At the HSE06 on r2SCAN geometries level, GaP (F-43m) with Si on 3.12% of the Ga sites (7.7×10²⁰ cm⁻³) (periodic array of neutral dopants, at the undoped r2SCAN lattice, no spin-orbit coupling) (remark: this method missed its lab check; the sampled k-points may miss some valleys) shows an electron optical effective mass (undoped host, same electron concentration, jellium background) of 0.418 mₑ and an unscreened plasma energy ħω_p of the undoped host at the same electron density in jellium of 1.60 eV.
At the LAK on r2SCAN geometries level, Fd-3m diamond doped to a level of 5.5×10²¹/cm³ by replacing 3.12% of its C with B (periodically repeated neutral dopants, lattice constants fixed at the undoped r2SCAN values, no SOC) (remark: the same calculation in HSE06 missed its lab check) shows an optical effective mass m*_opt (undoped host, rigid bands, same hole concentration) of 0.548 mₑ and an unscreened plasma energy of the undoped host in the rigid-band approximation at the same hole concentration of 3.74 eV.